Simulation summary

With r2SCAN+D3(BJ)-ATM, we obtain for the (1 1 0) surface plane of beta-barium hexafluorozirconate (15.8 Å film) a conduction band minimum below the vacuum level of 1.92 eV.
Calculations on Ru2Si (space group Pnma) with LDA yield a density of states N(E) averaged over approximately EF ± 0.4 eV of 0.805 states/eV per atom.
Calculations on a neutral O interstitial in Tl2CO3 (space group C2/m) (36-atom cell, from the pure elements) with HSE06 (remark: doubtful: it includes the strain energy of another functional's geometry) yield an energy of formation of 0.57 eV.
With PBEsol, we obtain for ordered CuAlSeTe0.5S0.5 (space group P1) a hole effective mass (harmonic mean over directions) of 0.337 m0, a GH of 29.26 GPa, an E_Hill of 77.30 GPa, a highest phonon frequency at q = 0 for the cell used in the calculation of 392.6 cm^-1, an alloy formation enthalpy from the Cc parent compounds CuAlSeTe and CuAlSeS of 16.92 meV/atom and a Hill-averaged Poisson ratio of 0.321.
With r2SCAN, we obtain for the (1 0 0) surface plane of tetragonal yttrium oxychloride (space group P4/nmm) (3.9 Å film) a computed bandgap of 5.64 eV.
Calculations on La5SiTe4 (space group I4/m) with r2SCAN yield a formation energy from the elements of -1.69 eV atom⁻¹.
With r2SCAN+D3(BJ)-ATM, we obtain for the (1 1 0) surface plane of YScCu (space group I4mm) (9.4 Å film) an E_vac − EF of 3.04 eV.
Calculations on the (1 1 0) surface plane of NbV4W5 (space group P4/mmm) (6.5 Å film) with HSE06 yield a computed bandgap of 0.00 eV.
With HSE06, we obtain for the P_O defect in K2H6PbO6 (space group R-3) (1 in 24) a lattice constant a of 6.859 Å, a c-axis length of 12.85 Å, a ⟨dNN⟩ at the dopant site of 1.429 Å and a relative change in volume per atom of 5.124 %.
Experiment gives TiO2 (anatase, I41/amd) an electron affinity of 4.1 eV (conduction band minimum relative to vacuum). Calculations on the (1 1 0) surface plane of anatase titania (space group I41/amd) (4.0 Å film) with HSE06 yield a conduction band minimum below the vacuum level of 3.58 eV.
Calculations on the (0 0 1) surface plane of CeTeCl (space group P4/nmm) (8.1 Å film) with LDA yield an E_vac − EF of 4.86 eV.
With PBEsol, we obtain for a (001)-oriented slab of zinc tungstate (ZnWO4) (about 8 Å thick ({101} on the underlying tetragonal axes), with Se for the outermost O) (remark: doubtful: the gap is so narrow that the bands may be crossed or inverted) a computed bandgap of 0.02 eV.
With WC, we obtain for the (1 0 1) surface plane of RhPtCu4 (space group P4/mmm) (10.5 Å film) (remark: doubtful: it includes the strain energy of another functional's geometry) a surface energy γ of 2.06 J/m2.
With PBEsol, we obtain for the neutral Va_Sr defect in Sr2PtH4 (space group I4/mmm) (35-atom cell, from the pure elements) an energy of formation of 5.08 eV.
With PET-OMat-S (machine-learned potential), we obtain for the neutral B_i defect in Y3VPd12 (space group P4/mmm) (32-atom cell, from the pure elements) an energy of formation of -0.98 eV.
With PBEsol, we obtain for the P_As defect in Ca2AlGeAs (space group P-1) (1 in 6) a substitution energy E_sub of -0.04 eV.